Calculated properties

Compound	Space group	System	Method	Remark	Result
cubic Mn₆PtPd	Fm3̄m, No. 225	-	r²SCAN	doubtful	formation enthalpy -0.19 eV per atom
orthorhombic HfZrTa₂NbC₅	Imm2, No. 44	+3% (001) biaxial strain	r²SCAN	-	largest Ta–ligand distance in the first coordination shell 2.340 angstrom; lattice strain perpendicular to the (001) planes -1.538 %
rhombohedral Al₆BP₇	R3m, No. 160	-	r²SCAN	-	hole effective mass (harmonic mean over directions) 0.387 m_e
In2GaSe2S	P3m1	at 0.5 GPa	rev-vdW-DF2	-	volume 26.6 Å^3/atom